First-principles data

| formula | symmetry | system | theory | V/N [Å3/atom] |
|---|---|---|---|---|
| Sr4MgZnSb4 | Cm | -0.75% biaxial strain in the (001) plane | PBEsol | 32.0 |